r²SCAN+U predicts that Ge2VO6 [P42/mnm, no. 136] (temperature: 300) (remark: without scattering by spins) has a phonon thermal conductivity κph in the direction where it is highest, from the Boltzmann equation with r2SCAN+U at 300 K of 33.55 W/(m·K), an orientation-averaged κph at 300 K with all elements monoisotopic (Boltzmann transport, r2SCAN with a Hubbard U correction) of 27.90 W/(m·K), an a-axis lattice thermal conductivity κ_lat at 300 K (r2SCAN+U, phonon BTE) of 23.83 W/(m·K), a κ_lat,b (300 K, BTE, r²SCAN+U) of 23.83 W/(m·K) and a κph ∥ c (300 K, BTE, r2SCAN with Hubbard U) of 33.55 W/(m·K).
r²SCAN+U gives AgCu3O2 [I4132, no. 214] (temperature: 300) a phonon thermal conductivity κph in the direction where it is highest, from the Boltzmann equation with r2SCAN+U at 300 K of 1.54 W/(m·K), an orientation-averaged κph at 300 K with all elements monoisotopic (Boltzmann transport, r2SCAN with a Hubbard U correction) of 1.57 W/(m·K), a four-phonon contribution to the total scattering rate of heat-carrying phonons at 300 K (BTE, r2SCAN+U) of 21.4 %, a phonon mean free path at 50% cumulative lattice thermal conductivity at 300 K (BTE, r2SCAN+U) of 3.8 nm, an a-axis lattice thermal conductivity κ_lat at 300 K (r2SCAN+U, phonon BTE) of 1.54 W/(m·K) and a κ_lat,b (300 K, BTE, r²SCAN+U) of 1.54 W/(m·K).
r²SCAN+U gives MnPdPt2O6 [Cmmm, no. 65] (temperature: 300) (remark: without scattering by spins) a phonon thermal conductivity κph in the direction where it is highest, from the Boltzmann equation with r2SCAN+U at 300 K of 39.39 W/(m·K), an orientation-averaged κph at 300 K with all elements monoisotopic (Boltzmann transport, r2SCAN with a Hubbard U correction) of 29.26 W/(m·K), an a-axis lattice thermal conductivity κ_lat at 300 K (r2SCAN+U, phonon BTE) of 27.08 W/(m·K), a κ_lat,b (300 K, BTE, r²SCAN+U) of 19.67 W/(m·K) and a κph ∥ c (300 K, BTE, r2SCAN with Hubbard U) of 39.39 W/(m·K).
r²SCAN+U gives CuZn4O5 [I-4] (temperature: 300) (remark: without scattering by spins) a phonon thermal conductivity κph in the direction where it is highest, from the Boltzmann equation with r2SCAN+U at 300 K of 5.79 W/(m·K), an orientation-averaged κph at 300 K with all elements monoisotopic (Boltzmann transport, r2SCAN with a Hubbard U correction) of 5.61 W/(m·K), an a-axis lattice thermal conductivity κ_lat at 300 K (r2SCAN+U, phonon BTE) of 5.38 W/(m·K), a κ_lat,b (300 K, BTE, r²SCAN+U) of 5.38 W/(m·K) and a κph ∥ c (300 K, BTE, r2SCAN with Hubbard U) of 5.79 W/(m·K).